First-principles data

Compound; Case; Functional; Shift of the vacuum level from the unmodified surface (against the potential deep in the slab) [eV]
α-cristobalite SiO2(101) with 4.9 single silanols per nm², after adsorbing 0.6 HCl per nm²; 1.63 nm² cell; RPBE//r2SCAN+rVV10; -0.01